Calculated properties

DFT (r2SCAN) run on cubic MgHf3C [No. 221] (remark: doubtful: two programs disagree under PBEsol) finished: imaginary refractive index (589 nm) = 2.484, RI at 193 nm = 1.977
r2SCAN+rVV10 run on simple cubic silicon finished: mean density of states in a window of roughly ±0.2 eV centred on EF = 0.393 states/eV per atom
MGGAC run on monoclinic TaNb3Co4P4 [No. 6] finished: calculated energy band gap = 0.00 eV
PET-MAD-S 1.6+D3(BJ) (machine-learned potential) run on hexagonal Lu3CuSiSe7 [No. 173] finished: lowest Γ-point phonon frequency excluding acoustic modes (imaginary reported as negative) = 28.34 1/cm
r2SCAN+D3(BJ) run on C20H28Br2O4 [P21/c], at 4 GPa finished: reciprocal of the direction-averaged inverse hole effective mass = 3.125 m_e
PET-OMat-S (machine-learned potential) run on MoMnGaC [P-3m1] finished: bulk modulus B0 = 181 GPa
DFT (r2SCAN) run on Sn6NO [R-3] finished: mass density = 7.132 g/cm³, mean nearest-neighbour distance = 2.438 angstrom, lattice parameter a = 5.778 angstrom, unit-cell parameter c = 17.93 angstrom, mean distance between the tin site and the 2 closest atoms = 2.459 angstrom
DFT (PBEsol) run on trigonal Ba2PbS3 [No. 164], in the unit cell of Ba2CaS3 finished: calculated lowest direct bandgap = 2.020 eV
DFT (PBEsol) run on Mg2Pt2ZnIn [P-4m2], at 8 GPa finished: volume per atom = 18.2 Å^3/atom
DFT (LDA) run on rhombohedral ScSiTe3 [No. 148] (remark: doubtful: it includes the strain energy of another functional's geometry) finished: formation energy from the elements = -0.65 eV/atom
SG4 run on beta′-TaRu finished: mean density of states in a window of roughly ±0.2 eV centred on EF = 0.979 states/eV per atom, average Fermi velocity = 4.925 10⁵ m/s
MACE-MPA-0 (machine-learned potential) run on trigonal CoAuCuBi3 [No. 164] finished: volume per atom = 22.5 Å^3/atom
DFT (r2SCAN) run on NdRu2AsP [I4mm], on the lattice of LaRu2AsP finished: magnetization M = 0.71 μ_B/atom
DFT (r2SCAN) run on orthorhombic Ta11Cr [No. 65], +0.8% (100) biaxial strain finished: volume per atom = 17.7 Å^3/atom
DFT (r2SCAN) run on monoclinic C12H30I4N2 [No. 12], 1.5 GPa finished: lowest Γ-point phonon frequency excluding acoustic modes (imaginary reported as negative) = 25.86 1/cm, average ε∞ = 3.546, long-wavelength refractive index n∞ averaged over polarisation directions = 1.883
MACE-MPA-0 (machine-learned potential) run on hexagonal TaMoC2 [No. 187] finished: polycrystalline shear modulus in the Voigt-Reuss-Hill approximation = 113.0 GPa, Hill-averaged Young's modulus = 306.9 GPa, second-order elastic constant C11 = 539.5 GPa, second-order elastic constant C12 = 235.5 GPa, second-order elastic constant C13 = 260.6 GPa, second-order elastic constant C33 = 686.9 GPa
rVV10 run on orthorhombic IrCo3Ni [No. 44], +2% (010) biaxial strain finished: magnetization M = 0.00 μ_B/atom
DFT (PBEsol) run on orthorhombic CoPt [No. 62] finished: lowest Γ-point phonon frequency excluding acoustic modes (imaginary reported as negative) = 96.38 1/cm
DFT (PBEsol) run on orthorhombic Ti2WRu3Si3 [No. 38] finished: mean density of states in a window of roughly ±0.2 eV centred on EF = 0.700 states/eV per atom
DFT (r2SCAN) run on monoclinic Mg2Al2MnS6 [No. 12] finished: volume per atom = 17.9 Å^3/atom
DFT (r2SCAN) run on rhombohedral Zr2VNi3 [No. 166] finished: volume per atom = 14.5 Å^3/atom
hybrid DFT (HSE06) run on Mn2FePt9 [P-3m1] finished: calculated energy band gap = 0.00 eV
GW (G0W0 from PBE) run on trigonal CsAlAsH [No. 156], +2.4% (0001) biaxial strain finished: calculated energy band gap = 2.35 eV
PET-OMat-S (machine-learned potential) run on hexagonal TaZr2C2 [No. 194] finished: second-order elastic constant C11 = 332.4 GPa, second-order elastic constant C12 = 77.48 GPa, second-order elastic constant C13 = 74.89 GPa, second-order elastic constant C33 = 306.3 GPa, second-order elastic constant C44 = -85.67 GPa